Relaxed structures from a DFT study of these cases:
- C on O's site with added H near the interface of amorphous SiO2 on amorphous InGaZnO4
- C on O's site near the interface of amorphous SiO2 on amorphous InGaZnO4

They can include metastable forms and reference structures, such as a clean host or a free molecule. Learned potentials proposed many of the starting structures, and made any amorphous part.

A periodic cell (CGa20HIn20O149Si35Zn20, charge +5), relaxed in r2SCAN:
246
Lattice="11 0 0 0 11 0 0 0 26.3236" pbc="T T T"
Si 9.377 10.033 0.115
O 4.684 10.225 0.248
Zn 8.824 2.054 0.333
O 7.713 10.024 0.258
O 6.766 1.854 0.388
O 9.963 0.509 0.525
Zn 0.508 5.725 0.453
O 1.674 7.351 0.498
O 4.646 3.605 0.648
Ga 6.271 0.119 0.731
O 1.964 2.357 0.683
O 1.94 10.236 0.763
In 5.424 5.743 0.936
O 9.596 5.982 0.926
O 6.64 7.465 1.125
O 10.098 9.005 1.149
In 0.835 0.787 1.586
In 8.642 7.553 1.744
Ga 1.09 8.617 1.812
O 9.232 3.216 1.854
Zn 2.985 3.578 1.934
O 1.194 4.713 2.104
O 6.142 10.934 2.535
Ga 10.79 3.646 2.7
O 4.352 5.519 2.698
Zn 4.653 9.555 2.677
O 2.791 8.585 2.822
Zn 7.972 2.505 3.013
O 0.119 7.441 2.983
O 0.501 2.025 3.223
O 0.623 10.226 3.218
O 3.607 0.098 3.385
O 6.255 2.954 3.535
O 8.238 8.64 3.49
O 3.498 2.97 3.722
Zn 1.015 5.914 3.742
Zn 3.775 7.123 3.705
O 6.988 5.69 3.822
Zn 7.564 10.409 3.786
Ga 5.446 4.574 3.859
In 5.106 1.315 4.045
Ga 2.295 10.059 4.048
O 8.612 1.061 4.12
O 5.23 8.371 4.27
O 10.449 4.52 4.351
In 10.102 8.384 4.514
In 10.676 0.747 4.701
Zn 6.957 7.528 4.657
In 8.492 4.998 5.048
O 2.507 6.244 4.955
Ga 2.681 2.302 5.211
O 6.372 0.03 5.317
O 1.728 0.736 5.472
O 4.905 4.8 5.624
O 8.762 7.022 5.61
O 2.702 9.229 5.638
O 9.93 10.048 5.688
Zn 5.161 9.466 5.934
O 0.341 7.361 5.958
O 4.365 1.974 6.086
In 7.875 1.33 6.208
O 7.46 3.507 6.202
Zn 10.9 3.685 6.179
O 1.863 3.63 6.343
Ga 3.183 5.068 6.291
O 10.004 1.953 6.364
Ga 2.077 7.692 6.423
Ga 5.615 3.588 6.883
O 9.554 4.905 7.024
O 6.345 8.128 6.971
Ga 10.071 6.725 7.086
In 2.186 10.599 7.276
O 3.237 6.575 7.433
Zn 10.027 9.891 7.572
O 4.384 10.215 7.594
Ga 4.666 1.025 7.828
O 6.265 1.966 7.791
O 3.87 4.027 7.906
O 8.057 10.856 7.93
Zn 5.342 6.764 7.954
Ga 8.135 4.211 8.146
O 1.722 8.714 8.122
Ga 7.471 9.018 8.095
O 6.318 4.885 8.227
O 9.162 8.102 8.215
O 0.353 0.014 8.311
Zn 10.362 1.676 8.311
O 2.858 1.337 8.394
Ga 2.334 3.109 8.471
O 0.2 6.466 8.743
O 8.611 2.532 8.861
O 0.528 3.215 8.923
Ga 7.247 1.133 9.272
In 2.247 7.118 9.381
O 4.664 7.572 9.617
O 5.276 0.7 9.731
Zn 4.705 4.487 9.659
O 8.963 5.147 9.664
Ga 9.667 6.901 9.695
O 7.021 9.212 9.859
In 4.886 9.613 9.881
Zn 0.96 9.832 9.942
Ga 10.425 4.075 10.149
O 3.204 3.199 10.288
O 2.868 10.2 10.505
O 3.324 5.769 10.597
In 3.191 1.211 10.763
O 10.403 10.712 10.76
O 7.766 0.905 11.042
O 6.002 5.284 11.103
O 1.483 8.207 11.109
O 9.519 7.811 11.22
In 8.553 9.803 11.192
O 0.429 5.145 11.349
O 9.891 2.862 11.535
Zn 2.335 4.392 11.524
Ga 4.714 6.754 11.464
C 7.108 4.954 11.746
Ga 10.649 1.147 11.885
In 7.694 2.781 12.007
O 1.406 1.733 12.102
O 4.782 8.555 12.093
O 7.718 5.817 12.386
In 0.219 7.134 12.369
O 3.813 0.445 12.61
In 2.766 9.279 12.659
O 5.654 2.574 12.811
Zn 0.125 3.993 12.959
O 7.581 9.504 13.023
H 9.025 5.584 13.117
O 4.294 5.793 13.163
O 9.874 0.126 13.336
Si 4.899 1.272 13.477
O 2.083 4.479 13.472
O 2.008 7.183 13.582
O 9.915 5.608 13.653
O 10.342 8.492 13.746
Ga 5.707 9.211 13.659
O 1.315 10.363 13.816
O 5.938 0.142 13.973
Zn 7.877 0.265 13.985
O 8.236 2.178 14.013
Si 2.848 5.863 13.955
Zn 8.458 8.113 14.032
In 1.844 1.576 14.191
O 10.863 2.645 14.238
Si 10.768 10.008 14.164
In 4.958 3.981 14.43
O 3.966 2.119 14.547
O 3.982 9.264 14.534
O 6.514 7.782 14.574
Si 9.452 2.578 15.041
O 6.482 5.077 15.04
Si 9.619 5.497 15.328
O 3.37 5.581 15.498
O 8.497 6.654 15.543
O 9.06 4.042 15.616
Si 6.803 6.533 15.578
O 10.277 10.114 15.701
O 0 5.755 16.069
O 1.67 1.784 16.159
Si 3.95 9.562 16.155
O 9.584 1.577 16.28
O 5.316 10.361 16.447
O 7.819 10.749 16.427
O 2.679 10.42 16.622
Si 9.413 0.036 16.718
O 4.403 3.715 16.837
O 4.068 8.197 16.987
Si 3.425 5.023 17.059
O 6.356 6.859 17.067
O 6.163 1.717 17.248
Si 6.444 0.111 17.282
Si 2.308 0.869 17.301
O 1.926 4.691 17.523
Si 0.494 5.455 17.607
Si 4.879 2.504 17.88
Si 5.055 7.32 17.922
O 3.656 1.475 17.988
O 4.155 5.976 18.127
O 9.822 10.729 18.222
O 0.654 6.916 18.255
O 10.418 4.546 18.389
O 1.25 0.696 18.494
O 6.514 10.565 18.795
Si 10.794 0.645 19.169
O 10.003 2.053 19.232
O 5.676 8.071 19.213
O 5.299 3.174 19.279
O 2.63 8.077 19.586
Si 10.25 3.573 19.69
Si 1.188 7.348 19.716
Si 5.854 9.563 19.894
O 4.334 9.96 20.287
O 3.098 3.977 20.393
O 0.174 8.382 20.427
O 0.612 3.533 20.537
O 10.989 0.001 20.621
Si 4.685 3.862 20.612
O 9.038 4.112 20.635
O 1.365 6.022 20.61
O 5.235 5.378 20.818
Si 3.318 8.837 20.853
Si 1.744 4.525 21.058
O 6.685 9.634 21.269
Si 0.559 9.677 21.341
O 2.153 9.629 21.636
O 4.043 7.678 21.755
O 4.989 2.98 21.931
Si 4.97 6.384 22.062
Si 8.798 3.93 22.224
O 7.537 2.986 22.526
O 6.424 6.91 22.501
O 1.872 4.542 22.67
O 6.071 0.786 22.789
O 10.874 9.633 22.782
Si 6.761 10.324 22.756
Si 6.096 2.382 22.94
O 10.183 3.393 22.868
O 8.858 7.987 22.861
O 8.526 5.349 23.024
O 8.353 10.562 23.031
Si 7.834 6.815 23.233
O 4.312 5.473 23.264
Si 9.425 9.417 23.391
Si 2.884 4.947 23.847
O 6.104 9.42 23.915
Si 10.58 3.355 24.433
O 5.73 2.797 24.49
O 0.716 2.229 24.709
O 2.328 6.248 24.664
O 2.951 3.61 24.805
O 7.606 6.855 24.857
O 9.679 9.448 24.988
O 9.107 3.069 25.126
O 10.902 4.804 25.126
O 2.907 8.989 25.072
O 2.96 0.81 25.181
Si 2.202 2.272 25.378
In 8.715 5.158 25.588
Si 2.817 7.45 25.631
In 6.192 8.35 25.592
Si 3.126 10.363 25.932
Si 5.916 3.144 26.055
O 4.375 7.13 26.061
O 6.848 4.483 26.285

A periodic cell (CGa20HIn20O149Si35Zn20, charge +7), relaxed in r2SCAN:
246
Lattice="11 0 0 0 11 0 0 0 26.3236" pbc="T T T"
Si 9.368 10.031 0.128
O 4.692 10.192 0.228
O 7.703 10.013 0.26
O 6.769 1.846 0.426
Zn 8.828 2.049 0.365
Zn 0.506 5.719 0.485
O 1.667 7.343 0.51
O 9.951 0.5 0.57
Ga 6.26 0.108 0.738
O 1.971 2.34 0.695
O 4.653 3.598 0.67
O 1.945 10.218 0.769
In 5.406 5.729 0.94
O 9.585 5.967 0.934
O 6.608 7.458 1.14
O 10.079 8.977 1.143
In 0.846 0.776 1.596
In 8.606 7.542 1.74
Ga 1.077 8.617 1.814
O 9.204 3.23 1.879
Zn 2.975 3.572 1.939
O 1.177 4.695 2.123
O 6.089 10.898 2.542
Ga 10.773 3.635 2.728
O 4.34 5.499 2.714
Zn 4.612 9.538 2.68
O 2.796 8.577 2.842
Zn 7.939 2.507 3.022
O 0.13 7.429 2.989
O 0.461 2.001 3.233
O 0.607 10.199 3.208
O 3.566 0.079 3.371
O 8.223 8.634 3.492
O 6.224 2.947 3.556
O 3.432 2.894 3.71
Zn 3.763 7.101 3.725
O 6.993 5.698 3.83
Zn 0.995 5.895 3.767
Zn 7.521 10.388 3.796
Ga 5.466 4.591 3.872
O 8.556 1.05 4.128
In 5.064 1.311 4.055
Ga 2.254 10.052 4.085
O 5.222 8.366 4.28
O 10.429 4.511 4.373
In 10.09 8.366 4.511
In 10.626 0.731 4.699
Zn 6.95 7.53 4.687
O 2.494 6.225 4.966
In 8.479 4.999 5.077
Ga 2.623 2.267 5.224
O 6.329 0.009 5.312
O 1.689 0.676 5.463
O 4.881 4.777 5.624
O 8.739 7.03 5.625
O 2.703 9.194 5.651
O 9.922 10.027 5.688
Zn 5.113 9.45 5.948
O 0.318 7.336 5.955
O 4.305 1.93 6.072
In 7.825 1.333 6.218
O 7.429 3.527 6.236
Zn 10.859 3.674 6.212
O 1.819 3.601 6.339
Ga 3.154 5.032 6.295
O 9.966 1.931 6.37
Ga 2.048 7.663 6.437
Ga 5.589 3.596 6.906
O 6.298 8.101 6.97
O 9.522 4.906 7.051
Ga 10.05 6.725 7.104
In 2.145 10.57 7.293
O 3.198 6.539 7.447
Zn 9.96 9.886 7.574
O 4.354 10.208 7.588
Ga 4.613 1.022 7.815
O 6.223 1.946 7.763
O 3.838 3.987 7.882
O 8.01 10.824 7.907
Zn 5.244 6.795 7.982
O 1.69 8.7 8.137
Ga 7.428 8.982 8.109
Ga 8.109 4.204 8.19
O 9.133 8.088 8.235
Zn 10.316 1.661 8.319
O 6.266 4.878 8.303
O 0.296 10.986 8.346
O 2.803 1.309 8.388
Ga 2.298 3.089 8.479
O 0.201 6.479 8.739
O 8.559 2.497 8.854
O 0.487 3.181 8.931
Ga 7.204 1.097 9.244
In 2.258 7.095 9.408
O 4.506 7.648 9.602
O 5.228 0.718 9.722
Zn 4.733 4.417 9.657
O 8.973 5.134 9.686
Ga 9.686 6.891 9.716
O 6.97 9.19 9.861
In 4.853 9.648 9.924
Zn 0.916 9.781 9.968
Ga 10.408 4.03 10.197
O 3.205 3.174 10.265
O 2.804 10.187 10.547
O 3.441 5.696 10.587
In 3.125 1.197 10.765
O 10.381 10.671 10.792
O 7.719 0.78 10.995
O 1.431 8.151 11.112
O 6.645 4.263 11.161
In 8.518 9.735 11.221
O 0.473 5.077 11.323
O 9.46 7.749 11.261
O 6.53 6.474 11.418
O 9.758 2.826 11.547
Zn 2.35 4.362 11.522
Ga 4.661 6.843 11.474
C 7.111 5.375 11.556
Ga 10.621 1.145 11.897
O 1.366 1.759 12.034
In 7.678 2.525 12.103
H 8.079 5.4 12.071
O 4.729 8.639 12.097
In 0.185 7.083 12.436
O 3.751 0.512 12.649
In 2.729 9.268 12.707
O 5.703 2.545 12.878
Zn 0.114 4.097 13.051
O 4.338 5.809 13.133
O 7.602 9.489 13.085
O 9.853 0.141 13.343
Si 4.893 1.264 13.511
O 2.138 4.474 13.473
O 2.065 7.192 13.563
O 10.097 5.681 13.65
Ga 5.708 9.188 13.667
O 10.382 8.542 13.75
O 1.322 10.425 13.82
Si 2.901 5.867 13.939
O 5.928 0.115 13.953
In 1.875 1.606 14.116
O 8.233 2.126 14.114
Zn 8.514 8.101 14.06
Zn 7.87 0.192 14.178
O 10.884 2.6 14.183
Si 10.778 10.051 14.169
In 4.989 3.984 14.491
O 3.987 2.136 14.585
O 6.505 7.757 14.566
O 3.985 9.278 14.56
O 6.593 5.064 14.876
Si 9.502 2.598 15.054
Si 9.725 5.553 15.234
O 3.433 5.578 15.487
Si 6.858 6.495 15.526
O 8.541 6.669 15.498
O 9.164 4.089 15.552
O 10.315 10.167 15.717
O 1.767 1.813 16.119
O 0.025 5.821 16.121
Si 3.988 9.575 16.175
O 9.668 1.634 16.328
O 5.347 10.402 16.441
O 7.858 10.818 16.398
Si 9.461 0.088 16.735
O 2.717 10.428 16.672
O 4.447 3.741 16.854
O 6.361 6.736 17.021
O 4.143 8.215 17.003
Si 3.44 5.04 17.065
Si 6.476 0.14 17.284
Si 2.356 0.894 17.296
O 6.195 1.742 17.277
O 1.943 4.698 17.517
Si 0.507 5.468 17.629
Si 4.914 2.534 17.905
Si 5.115 7.288 17.903
O 3.678 1.512 18.008
O 4.156 5.992 18.144
O 9.821 10.76 18.248
O 0.686 6.907 18.323
O 1.216 0.804 18.422
O 10.439 4.548 18.413
O 6.573 10.554 18.78
Si 10.797 0.689 19.176
O 5.767 8.046 19.181
O 9.985 2.075 19.299
O 5.325 3.19 19.31
O 2.67 8.066 19.63
Si 10.252 3.606 19.723
Si 1.221 7.346 19.768
Si 5.913 9.536 19.862
O 4.393 9.93 20.269
O 3.111 3.994 20.402
O 0.221 8.405 20.467
O 0.115 0.033 20.599
O 0.617 3.555 20.568
Si 4.697 3.872 20.637
O 9.046 4.156 20.672
O 1.401 6.044 20.698
O 5.25 5.386 20.852
Si 3.372 8.835 20.881
Si 1.763 4.528 21.095
O 6.729 9.623 21.255
Si 0.627 9.704 21.357
O 2.217 9.647 21.668
O 4.093 7.693 21.798
O 4.985 2.989 21.959
Si 5 6.385 22.102
Si 8.802 3.947 22.255
O 6.459 6.909 22.534
O 7.536 3.011 22.556
O 1.901 4.499 22.703
Si 6.783 10.332 22.731
O 6.087 0.787 22.764
O 10.896 9.705 22.777
O 10.184 3.384 22.89
O 8.904 7.998 22.877
Si 6.099 2.382 22.953
O 8.371 10.573 23.023
O 8.553 5.357 23.092
O 4.333 5.479 23.303
Si 7.87 6.838 23.266
Si 9.455 9.437 23.393
Si 2.908 4.929 23.875
O 6.143 9.416 23.898
Si 10.599 3.338 24.446
O 5.737 2.755 24.514
O 0.736 2.219 24.717
O 2.319 6.222 24.683
O 2.978 3.596 24.838
O 7.635 6.898 24.889
O 9.697 9.497 24.987
O 10.908 4.794 25.147
O 2.896 8.971 25.067
O 2.97 0.794 25.19
O 9.133 3.06 25.159
Si 2.22 2.257 25.392
In 8.706 5.156 25.582
Si 2.805 7.435 25.636
In 6.166 8.349 25.602
Si 3.122 10.342 25.928
Si 5.919 3.131 26.072
O 4.366 7.12 26.062
O 6.845 4.479 26.278

A periodic cell (CGa20HIn20O149Si35Zn20, charge +7), relaxed in HSE06:
246
Lattice="11 0 0 0 11 0 0 0 26.3236" pbc="T T T"
Si 9.389 9.995 0.098
Zn 8.847 2.007 0.214
O 4.653 10.229 0.21
O 7.741 9.996 0.297
O 9.983 0.477 0.446
O 6.78 1.827 0.369
Zn 0.537 5.736 0.39
O 1.667 7.374 0.509
Ga 6.257 0.082 0.616
O 1.996 2.338 0.61
O 4.673 3.592 0.618
O 1.97 10.238 0.723
In 5.411 5.713 0.908
O 9.633 5.984 0.95
O 6.641 7.43 1.104
O 10.109 8.997 1.167
In 0.833 0.801 1.46
O 9.269 3.212 1.729
In 8.641 7.541 1.719
Ga 1.048 8.643 1.805
Zn 3.005 3.545 1.865
O 1.221 4.713 2.079
O 6.081 10.865 2.433
Ga 10.804 3.632 2.604
Zn 4.689 9.403 2.602
O 4.341 5.43 2.678
O 2.814 8.545 2.781
Zn 8.003 2.462 2.852
O 0.53 2.03 3.107
O 0.149 7.521 3.123
O 0.75 10.306 3.096
O 6.301 2.915 3.434
O 8.264 8.552 3.508
Zn 7.645 10.368 3.543
O 3.535 2.696 3.598
Zn 0.992 5.895 3.689
Zn 3.7 7.016 3.685
Ga 5.494 4.519 3.795
O 7.032 5.581 3.772
O 8.748 0.981 3.866
In 5.166 1.279 3.892
Ga 2.294 9.892 4.04
O 3.929 10.652 4.059
O 5.22 8.178 4.184
O 10.443 4.472 4.292
In 10.788 0.698 4.557
Zn 6.928 7.44 4.609
In 10.041 8.275 4.689
In 8.511 4.891 4.972
O 2.418 6.256 5.012
O 6.513 0.096 5.145
Ga 2.773 2.278 5.192
O 1.717 0.826 5.472
O 4.884 4.684 5.546
Zn 5.206 9.667 5.504
O 1.809 9.145 5.626
O 9.864 10.094 5.639
O 8.541 6.891 5.678
In 8.126 1.101 5.95
O 4.447 1.918 6.108
O 7.388 3.169 6.112
Zn 0.003 3.671 6.076
O 0.054 7.068 6.202
O 10.077 1.946 6.264
O 1.987 3.63 6.307
Ga 3.26 5.183 6.317
Ga 1.737 7.597 6.557
Ga 5.498 3.405 6.808
O 6.294 8.499 6.923
O 9.46 4.754 6.984
O 4.033 10.165 7.074
In 1.98 10.59 7.191
Ga 9.634 6.675 7.268
H 6.552 5.705 7.516
O 3.136 6.735 7.462
Zn 9.926 9.909 7.571
Ga 4.69 0.8 7.741
Zn 4.573 8.221 7.67
Ga 8.088 3.808 7.777
O 8.148 0.004 7.862
O 3.914 4.145 7.895
O 6.518 4.842 7.945
O 8.972 8.25 8.166
Ga 7.191 9.37 8.249
O 0.301 0.043 8.302
Zn 10.379 1.729 8.271
O 5.928 2.182 8.258
Ga 2.435 3.088 8.34
O 1.522 8.648 8.332
O 2.947 1.273 8.485
O 0.594 3.366 8.704
O 8.661 2.527 8.896
O 5.83 10.787 8.987
O 10.245 6.276 9.06
Ga 7.285 1.176 9.182
In 2.598 7.42 9.638
O 4.508 8.151 9.565
Zn 4.68 4.387 9.688
Ga 10.858 4.71 9.68
Ga 8.775 7.439 9.926
Zn 0.874 9.783 10.016
O 8.021 5.666 10.086
O 7.421 8.893 10.057
O 3.059 3.27 10.233
In 4.907 9.863 10.594
O 6.38 4.338 10.732
O 3.628 5.876 10.707
O 10.387 10.807 10.742
In 2.823 1.289 10.762
C 6.962 5.476 10.765
O 2.737 10.241 10.876
O 7.588 0.849 10.993
O 1.415 8.138 11.242
O 0.573 5.135 11.271
O 6.536 6.442 11.483
In 8.601 9.98 11.496
Zn 2.44 4.489 11.586
O 9.367 7.876 11.593
O 4.669 0.828 11.651
O 9.813 2.81 11.688
Ga 10.655 1.15 11.977
Ga 4.776 6.686 11.951
O 1.392 1.724 12.2
In 7.864 2.534 12.194
O 4.683 8.54 12.304
In 0.133 7.013 12.43
Zn 10.985 3.955 12.911
In 2.573 9.068 12.917
O 6.008 2.74 13.015
Si 5.08 1.389 13.114
O 4.258 5.56 13.322
O 7.549 9.536 13.301
O 9.859 10.995 13.275
O 1.985 4.414 13.494
O 10.123 5.586 13.623
O 2.061 7.08 13.626
Zn 8.539 7.931 13.769
O 5.78 0.169 13.888
O 10.479 8.462 13.883
Ga 5.683 9.186 13.865
O 1.324 10.432 13.939
O 3.873 2.119 13.962
Si 2.778 5.714 14.072
O 8.296 1.983 14.23
Si 10.768 10.002 14.234
In 1.801 1.643 14.312
O 10.879 2.541 14.283
Zn 7.707 0.169 14.448
O 6.379 7.548 14.4
In 4.994 3.858 14.637
O 3.933 9.295 14.654
Si 9.512 2.551 15.167
O 6.503 4.979 15.185
Si 9.73 5.514 15.207
O 8.525 6.636 15.35
O 9.139 4.066 15.541
Si 6.853 6.483 15.536
O 3.308 5.479 15.586
O 10.284 10.228 15.751
O 0.013 5.785 16.121
O 2.016 1.918 16.244
Si 3.972 9.58 16.282
O 5.402 10.336 16.444
O 9.683 1.651 16.48
O 7.859 10.835 16.502
Si 9.473 0.094 16.84
O 2.74 10.455 16.783
O 4.356 3.624 16.875
O 6.466 6.974 17.002
O 4.124 8.209 17.083
Si 3.426 4.992 17.155
O 6.154 1.704 17.322
Si 6.458 0.109 17.373
Si 2.389 0.92 17.431
O 1.936 4.776 17.671
Si 0.463 5.492 17.66
Si 5.175 7.304 17.926
Si 4.899 2.493 18
O 4.319 5.928 18.096
O 3.712 1.447 18.22
O 0.566 6.946 18.328
O 9.838 10.718 18.331
O 10.412 4.518 18.383
O 1.202 0.795 18.48
O 6.541 10.53 18.853
O 5.775 8.021 19.242
Si 10.803 0.678 19.255
O 9.97 2.052 19.327
O 5.344 3.253 19.326
O 2.602 8.047 19.628
Si 10.258 3.586 19.705
Si 1.138 7.368 19.774
Si 5.887 9.505 19.942
O 4.356 9.894 20.267
O 3.134 4.084 20.422
O 0.647 3.542 20.511
O 0.168 8.435 20.486
O 9.049 4.162 20.621
O 0.087 0.051 20.689
Si 4.711 3.913 20.666
O 1.298 6.045 20.669
O 5.319 5.397 20.892
Si 3.323 8.808 20.869
Si 1.74 4.556 21.071
O 6.688 9.598 21.327
Si 0.604 9.704 21.401
O 2.196 9.624 21.679
O 4.06 7.67 21.776
O 4.979 2.981 21.951
Si 4.993 6.4 22.116
Si 8.797 3.941 22.195
O 7.543 2.988 22.481
O 6.411 6.952 22.631
O 1.863 4.55 22.682
O 6.101 0.789 22.77
O 10.192 3.405 22.82
O 8.883 7.979 22.837
O 10.906 9.659 22.835
Si 6.784 10.329 22.788
Si 6.117 2.38 22.922
O 8.52 5.343 23.004
O 8.377 10.548 23.056
Si 7.875 6.808 23.242
O 4.304 5.487 23.292
Si 9.447 9.396 23.393
Si 2.884 4.936 23.85
O 6.127 9.5 24.004
Si 10.583 3.366 24.378
O 5.775 2.787 24.478
O 0.712 2.238 24.668
O 2.323 6.199 24.728
O 2.978 3.578 24.766
O 7.695 6.845 24.875
O 2.901 8.956 25.033
O 9.668 9.361 24.996
O 2.938 0.779 25.097
O 9.105 3.082 25.059
O 10.889 4.8 25.107
Si 2.209 2.248 25.303
In 6.213 8.26 25.541
In 8.745 5.135 25.622
Si 2.811 7.442 25.638
Si 3.118 10.346 25.863
Si 5.947 3.133 26.034
O 4.371 7.126 26.075
O 6.866 4.473 26.29

A periodic cell (CGa20HIn20O149Si35Zn20, charge +5), relaxed in HSE06:
246
Lattice="11 0 0 0 11 0 0 0 26.3236" pbc="T T T"
Si 9.339 10.032 0.106
O 4.67 10.257 0.073
O 7.683 10.03 0.243
O 6.723 1.859 0.332
Zn 8.785 2.073 0.308
O 9.924 0.516 0.47
Zn 0.46 5.761 0.48
O 1.618 7.401 0.485
Ga 6.214 0.126 0.638
O 1.958 2.364 0.622
O 4.601 3.632 0.559
O 1.978 10.293 0.72
In 5.349 5.741 0.893
O 9.547 6.032 0.945
O 6.565 7.471 1.09
O 10.031 9.019 1.17
In 0.793 0.817 1.482
In 8.548 7.575 1.736
O 9.166 3.254 1.823
Ga 1.052 8.654 1.825
Zn 2.962 3.572 1.903
O 1.133 4.713 2.115
O 6.031 10.877 2.433
Ga 10.723 3.638 2.683
O 4.318 5.449 2.671
Zn 4.71 9.413 2.717
O 2.818 8.582 2.771
Zn 7.924 2.506 3.005
O 0.412 2.004 3.131
O 0.146 7.492 3.061
O 0.707 10.285 3.072
O 6.131 2.951 3.232
O 8.2 8.593 3.513
O 3.367 2.653 3.583
Zn 7.575 10.41 3.627
Zn 3.684 7.039 3.692
Ga 5.523 4.588 3.8
O 7.032 5.672 3.752
Zn 0.933 5.877 3.783
O 8.654 1.015 3.977
In 5.085 1.345 3.959
Ga 2.265 9.97 4.028
O 3.914 10.679 4.09
O 5.198 8.19 4.259
O 10.38 4.485 4.358
In 10.669 0.696 4.614
In 10.02 8.261 4.597
Zn 6.913 7.464 4.709
O 2.451 6.21 4.984
In 8.432 4.932 5.071
O 6.452 0.083 5.158
Ga 2.651 2.282 5.212
O 1.644 0.767 5.446
O 4.884 4.699 5.537
O 2.004 9.142 5.607
Zn 5.155 9.661 5.6
O 9.945 9.995 5.644
O 8.618 6.95 5.683
O 7.329 3.325 5.789
O 4.344 1.969 6.049
O 0.156 7.047 5.995
In 7.895 1.28 6.104
Zn 10.857 3.636 6.154
O 9.965 1.887 6.32
O 1.827 3.619 6.298
Ga 3.23 5.096 6.301
Ga 1.81 7.593 6.478
Ga 5.667 3.453 6.761
O 6.251 8.327 6.984
O 9.387 4.778 7.097
Ga 9.876 6.602 7.178
O 4.138 10.121 7.233
In 2.01 10.57 7.2
O 3.133 6.677 7.442
Zn 9.914 9.906 7.544
O 6.312 1.77 7.591
Ga 4.643 0.863 7.686
O 3.8 4.049 7.809
Zn 4.572 8.062 7.843
O 8.08 10.729 7.948
O 1.599 8.698 8.218
Ga 7.39 8.96 8.223
Zn 10.338 1.656 8.281
O 6.37 4.467 8.276
O 9.063 7.981 8.304
O 0.269 10.977 8.337
O 2.851 1.262 8.367
Ga 2.344 3.056 8.392
Ga 8.158 4.127 8.408
O 0.162 6.396 8.801
O 8.596 2.405 8.891
O 0.539 3.152 8.91
Ga 7.227 1.026 9.168
Zn 4.776 4.526 9.433
O 5.33 0.555 9.462
In 2.182 7.098 9.456
O 9.048 5.077 9.808
Ga 9.682 6.88 9.784
O 4.325 7.993 9.767
O 6.995 9.175 10.005
Zn 0.94 9.775 9.957
O 3.204 3.178 10.208
Ga 10.563 4.036 10.204
O 3.562 5.73 10.465
In 4.973 9.841 10.502
In 3.021 1.235 10.739
O 2.707 10.225 10.792
O 10.413 10.638 10.867
O 7.675 0.799 10.995
O 1.441 8.065 11.205
O 6.796 4.3 11.255
O 0.589 5.069 11.348
O 9.47 7.732 11.332
In 8.557 9.764 11.275
O 6.533 6.496 11.355
Ga 4.688 6.896 11.423
Zn 2.506 4.422 11.49
O 9.921 2.787 11.558
C 7.16 5.443 11.612
Ga 10.719 1.086 11.95
O 4.441 0.542 12.109
In 7.837 2.552 12.06
O 1.461 1.672 12.19
H 8.088 5.565 12.18
O 4.752 8.624 12.274
In 0.171 7.045 12.489
In 2.659 9.136 12.771
O 5.956 2.631 13.046
Zn 0.226 4.065 13.052
O 4.346 5.86 13.073
O 7.628 9.55 13.147
O 9.96 0.152 13.436
Si 5.074 1.296 13.363
O 2.218 4.484 13.442
O 10.117 5.612 13.654
O 2.062 7.177 13.666
O 10.42 8.533 13.808
Ga 5.718 9.251 13.817
Si 2.953 5.867 13.93
O 1.387 10.382 13.94
O 5.954 0.164 14.104
O 8.369 2.127 14.083
Zn 8.534 8.156 14.12
Zn 7.913 0.239 14.227
In 1.849 1.58 14.289
O 3.929 2.079 14.254
O 10.975 2.662 14.295
Si 10.83 10.03 14.251
In 5.009 3.935 14.497
O 6.539 7.806 14.646
O 3.967 9.359 14.622
O 6.533 5.104 14.944
Si 9.562 2.599 15.094
Si 9.736 5.521 15.234
O 3.512 5.53 15.458
O 8.562 6.647 15.476
O 9.159 4.075 15.595
Si 6.881 6.516 15.571
O 10.327 10.127 15.786
O 0.038 5.812 16.103
O 9.698 1.61 16.347
O 1.838 1.786 16.25
Si 3.99 9.568 16.251
O 5.376 10.344 16.527
O 7.884 10.818 16.456
Si 9.487 0.077 16.79
O 4.425 3.661 16.814
O 2.742 10.388 16.818
Si 3.486 5.017 17.041
O 4.171 8.154 16.982
O 6.458 6.782 17.081
Si 6.499 0.124 17.336
O 6.201 1.722 17.298
Si 2.378 0.865 17.428
O 1.98 4.758 17.492
Si 0.529 5.498 17.615
Si 4.923 2.51 17.93
Si 5.16 7.281 17.918
O 3.722 1.475 18.117
O 4.252 5.94 18.105
O 0.671 6.952 18.277
O 9.858 10.757 18.294
O 10.486 4.555 18.394
O 1.276 0.74 18.579
O 6.605 10.562 18.832
Si 10.819 0.681 19.247
O 5.763 8.061 19.197
O 10.017 2.079 19.278
O 5.343 3.256 19.278
O 2.655 8.095 19.593
Si 10.28 3.606 19.699
Si 1.209 7.38 19.73
Si 5.917 9.544 19.9
O 4.392 9.943 20.261
O 3.119 4.014 20.391
O 0.211 8.422 20.446
O 0.639 3.551 20.545
Si 4.702 3.9 20.622
O 9.062 4.166 20.616
O 1.379 6.047 20.605
O 0.007 0.034 20.693
O 5.25 5.408 20.848
Si 3.349 8.859 20.848
Si 1.761 4.555 21.055
O 6.731 9.624 21.276
Si 0.598 9.699 21.377
O 2.198 9.674 21.628
O 4.056 7.705 21.76
O 4.999 2.979 21.906
Si 4.973 6.413 22.086
Si 8.796 3.972 22.199
O 7.544 3.012 22.47
O 6.415 6.945 22.534
O 1.87 4.587 22.657
Si 6.813 10.339 22.748
O 6.123 0.799 22.76
O 10.921 9.609 22.819
Si 6.119 2.394 22.908
O 10.173 3.442 22.857
O 8.87 7.996 22.856
O 8.506 5.377 22.993
O 8.406 10.571 23.012
Si 7.839 6.837 23.237
O 4.296 5.512 23.276
Si 9.453 9.412 23.396
Si 2.867 4.978 23.844
O 6.159 9.447 23.908
O 5.744 2.822 24.444
Si 10.543 3.402 24.425
O 0.675 2.274 24.686
O 2.292 6.257 24.674
O 2.93 3.622 24.76
O 7.611 6.871 24.857
O 2.843 8.999 25.012
O 9.67 9.43 24.993
O 2.906 0.829 25.078
O 9.073 3.108 25.108
O 10.851 4.84 25.141
Si 2.174 2.29 25.32
In 8.686 5.176 25.625
Si 2.759 7.483 25.617
In 6.145 8.346 25.556
Si 3.098 10.39 25.838
Si 5.893 3.163 26.013
O 4.317 7.162 26.049
O 6.808 4.507 26.264
